{"formula": "tetragonal Y₅Co₂Pd", "sg": "#140", "xc": "DFT (r2SCAN)", "logarithmic volume derivative of the magnetic moment": 2.56, "B [GPa]": 65.1}
{"formula": "orthorhombic MoFeB", "sg": "#62", "xc": "DFT (r2SCAN)", "logarithmic volume derivative of the magnetic moment": 2.07, "B [GPa]": 263}
{"formula": "Y2Sb", "sg": "P4/nmm", "xc": "r2SCAN+rVV10", "logarithmic volume derivative of the magnetic moment": 2.02, "B [GPa]": 65.8}
{"formula": "Ir2TiSi", "sg": "Cmcm", "xc": "DFT (r2SCAN)", "logarithmic volume derivative of the magnetic moment": -2.91, "B [GPa]": 243}
{"formula": "monoclinic V₂Pd₆Pt", "sg": "#12", "xc": "DFT (r2SCAN)", "logarithmic volume derivative of the magnetic moment": 2.07, "B [GPa]": 186}
{"formula": "monoclinic Ti₂Se₃", "sg": "#11", "xc": "DFT (r2SCAN)", "logarithmic volume derivative of the magnetic moment": 1.68, "B [GPa]": 55.6}
{"formula": "V5Mn4Ir", "sg": "P4/mmm", "xc": "DFT (r2SCAN)", "logarithmic volume derivative of the magnetic moment": 1.87, "B [GPa]": 110}
{"formula": "monoclinic AgFe(SO₄)₂", "sg": "#12", "xc": "r2SCAN+U", "logarithmic volume derivative of the magnetic moment": 0.01, "B [GPa]": 33.4}
{"formula": "tetragonal Ba₂CuN₂", "sg": "#139", "xc": "DFT (r2SCAN)", "logarithmic volume derivative of the magnetic moment": 0.07, "B [GPa]": 63.0}
{"formula": "hexagonal HfTi₅Al₃", "sg": "#193", "xc": "DFT (r2SCAN)", "logarithmic volume derivative of the magnetic moment": 7.33, "B [GPa]": 112}
{"formula": "orthorhombic MnRh₆Zn₅", "sg": "#65", "xc": "DFT (r2SCAN)", "logarithmic volume derivative of the magnetic moment": 0.94, "B [GPa]": 191}
{"formula": "Gd2Hf2O7", "sg": "C2/m", "xc": "DFT (r2SCAN)", "logarithmic volume derivative of the magnetic moment": 0.01, "B [GPa]": 98.8}
{"formula": "tetragonal GdFe₂Ge₂", "sg": "#139", "xc": "DFT (r2SCAN)", "logarithmic volume derivative of the magnetic moment": 0.27, "B [GPa]": 112}
{"formula": "Ti2CrCoIr2Ga2", "sg": "P-4m2", "xc": "DFT (r2SCAN)", "logarithmic volume derivative of the magnetic moment": 1.41, "B [GPa]": 193}
{"formula": "tetragonal TiTa₂Mo", "sg": "#123", "xc": "DFT (r2SCAN)", "logarithmic volume derivative of the magnetic moment": 9.02, "B [GPa]": 177}
{"formula": "MgCoRhSn", "sg": "F-43m", "xc": "DFT (r2SCAN)", "logarithmic volume derivative of the magnetic moment": 1.39, "B [GPa]": 133}
{"formula": "orthorhombic CoRuSi", "sg": "#62", "xc": "DFT (r2SCAN)", "logarithmic volume derivative of the magnetic moment": 1.73, "B [GPa]": 229}
{"formula": "tetragonal NbMnCoGa", "sg": "#119", "xc": "DFT (r2SCAN)", "logarithmic volume derivative of the magnetic moment": 1.92, "B [GPa]": 146}
{"formula": "CeHg3", "sg": "P63/mmc", "xc": "DFT (r2SCAN)", "logarithmic volume derivative of the magnetic moment": 0.50, "B [GPa]": 59.8}
{"formula": "tetragonal YCoNiGa₂", "sg": "#119", "xc": "DFT (r2SCAN)", "logarithmic volume derivative of the magnetic moment": 1.71, "B [GPa]": 109}
{"formula": "tetragonal Ti₆ZnGa", "sg": "#123", "xc": "DFT (r2SCAN)", "logarithmic volume derivative of the magnetic moment": 3.81, "B [GPa]": 110}
{"formula": "Ti2MoCo", "sg": "Fm-3m", "xc": "DFT (r2SCAN)", "logarithmic volume derivative of the magnetic moment": 29.1, "B [GPa]": 169}
{"formula": "rhombohedral EuCo₂(AsO₄)₂", "sg": "#148", "xc": "r2SCAN+U", "logarithmic volume derivative of the magnetic moment": 0.08, "B [GPa]": 64.7}
{"formula": "monoclinic V₂Se", "sg": "#12", "xc": "DFT (r2SCAN)", "logarithmic volume derivative of the magnetic moment": 2.89, "B [GPa]": 79.3}
{"formula": "A15 Ta₃Au", "xc": "DFT (r2SCAN)", "logarithmic volume derivative of the magnetic moment": -4.10, "B [GPa]": 213}
{"formula": "cubic HfMn", "sg": "#227", "xc": "DFT (r2SCAN)", "logarithmic volume derivative of the magnetic moment": 1.53, "B [GPa]": 97.7}
{"formula": "cubic Y₂C", "sg": "#227", "xc": "DFT (r2SCAN)", "logarithmic volume derivative of the magnetic moment": -0.97, "B [GPa]": 65.6}
{"formula": "tetragonal YFePt₆", "sg": "#123", "xc": "DFT (r2SCAN)", "logarithmic volume derivative of the magnetic moment": 0.51, "B [GPa]": 211}
{"formula": "hexagonal CrMnIr₆", "sg": "#187", "xc": "DFT (r2SCAN)", "logarithmic volume derivative of the magnetic moment": 2.59, "B [GPa]": 293}
{"formula": "rhombohedral Mg₂MnAl₃S₈", "sg": "#166", "xc": "DFT (r2SCAN)", "logarithmic volume derivative of the magnetic moment": 0.39, "B [GPa]": 84.3}
{"formula": "tetragonal La₉In₂Al", "sg": "#123", "xc": "DFT (r2SCAN)", "logarithmic volume derivative of the magnetic moment": 12.8, "B [GPa]": 37.1}
{"formula": "tetragonal YNiRh₄Ga₂", "sg": "#123", "xc": "DFT (r2SCAN)", "logarithmic volume derivative of the magnetic moment": 0.82, "B [GPa]": 180}